Computed values

formula & system & method & remark & segregation energy from the same sort of site in bulk RuAl (negative if bound) (most stable site) [eV] \\
\hline
chlorine replacing aluminum at a Σ5 (210)[001] symmetrical tilt boundary in CsCl-structured RuAl & 0.84 at/nm² of solute & DFT-PBEsol & not checked against measurements & -1.13 \\